DFT results

DFT (r2SCAN) predicts that CuAl2-type Ta2Ni (space group I4/mcm) has a bulk modulus K of 232 GPa. DFT (r2SCAN) predicts that scheelite-type RbOsO4 has an atomic volume of 18.9 Å³ per atom. DFT (r2SCAN) predicts that orthorhombic NaCuF4 (space group Cmc2_1) has an atomic volume of 12.3 Å³ per atom. DFT (r2SCAN) gives orthorhombic NaCaBN2 (space group Cmcm) a magnetic moment of 0.00 μB/atom. DFT (r2SCAN) gives rhombohedral Fe2IrSi (space group R-3m) an E_form of -0.37 eV/atom. hybrid DFT (HSE06) gives KTl2Ag3S3 (space group R-3c) a calculated E_gap of 1.33 eV. r2SCAN+D4 predicts that orthorhombic CuAuCl4 (space group Pccm) has a density ρ of 4.50 g/cm3. evGW0 predicts that KZnP (space group P63/mmc) has a calculated E_gap of 2.06 eV. r2SCAN+rVV10 predicts that rhombohedral Li8PaO6 (space group R-3) has a density ρ of 4.34 g/cm3 and a crystal binding energy relative to isolated atoms of 4.81 eV/atom. DFT (r2SCAN) predicts that CuVO2 (space group R-3m) has a site magnetic moment (max.) of 1.47 μ_B, a saturation magnetic polarisation J_s of 0.00 T and a min(E_non-FM) − E_FM of -48 meV per magnetic atom. r2SCAN+U predicts that FeMoO4 (space group P2/c) has a magnetic moment of 0.00 μB/atom. GW (G0W0 from r2SCAN) gives (H3O)2LiAl3F12 (space group R-3m) a calculated E_gap of 12.80 eV. r2SCAN+rVV10 gives triclinic (C4H4N2)(I2) (space group P-1) a density ρ of 2.81 g/cm3, a signed distance to the hull of all other phases (positive above) of 348 meV/atom and a crystal binding energy relative to isolated atoms of 4.30 eV/atom. r2SCAN+rVV10 gives trigonal Li2PbCl6 (space group P-31c) a calculated E_gap of 1.83 eV. r2SCANh gives orthorhombic Ca2SiSe4 (space group Pnma) a calculated E_gap of 3.50 eV. DFT (r2SCAN) gives monoclinic Na6(C2)(CN2)2 (space group C2/m) a r2SCAN high-frequency relative permittivity of 2.72. r2SCAN+rVV10 gives monoclinic Na2LaBiO4 (space group C2) an atomic volume of 15.2 Å³ per atom. DFT (r2SCAN) predicts that hexagonal Ti2Hg2C (space group P6_3/mmc) has an atomic volume of 16.6 Å³ per atom. DFT (r2SCAN) predicts that Cs2SbF5 (space group I4mm) has an E_form of -2.80 eV/atom. DFT (r2SCAN) gives ilmenite-type CoMnO3 a calculated smallest direct gap of 0.63 eV. r2SCAN+rVV10 predicts that rhombohedral KAgCl2 (space group R-3m) has a magnetic moment of 0.00 μB/atom. DFT (r2SCAN) gives cubic Sr2AlAsO6 (space group Fm-3m) a magnetic moment of 0.00 μB/atom. r2SCAN+rVV10 gives tetragonal Cs2PdBr6 (space group I4/mmm) an E_form of -1.13 eV/atom. PBEsol+DMFT at 600 K with a fixed double counting gives TaMnBe (space group Amm2) (double counting: fixed, kelvin: 600) a magnetic-ion share of the DMFT DOS at the gap edge where that share is smaller (0 if gapless or if a wide band sets the gap) of 0.0 % and a mean long-time local moment on manganese in dynamical mean-field theory of 0.6 μ_B. r2SCAN+rVV10 predicts that Cs2ZrF6 (space group Fm-3m) has a magnetic moment of 0.00 μB/atom. DFT (r2SCAN) predicts that cubic LaMn3Cr4O12 (space group Im-3) has a magnetic moment of 0.00 μB/atom. DFT (PBE) predicts that tetragonal Lu2O2Te (space group I4/mmm) has an atomic volume of 18.4 Å³ per atom. hybrid DFT (HSE06) gives monoclinic Ag5Au3Hg4P8 (space group P2/m) a calculated E_gap of 0.33 eV. hybrid DFT (HSE06) gives RbAg3Cd(CN)6 (space group P312) a calculated E_gap of 3.77 eV. r2SCAN+rVV10 predicts that monoclinic As2TeSe2 (space group P2_1/c) has an E_form of -0.10 eV/atom. r2SCAN+U+rVV10 gives monoclinic CsFeCl4 (space group C2/m) a site magnetic moment (max.) of 3.93 μ_B, a saturation magnetic polarisation J_s of 0.00 T and a min(E_non-FM) − E_FM of -102 meV per magnetic atom. DFT (r2SCAN) gives monoclinic ZnW3N5 (space group Cm) an atomic volume of 10.5 Å³ per atom.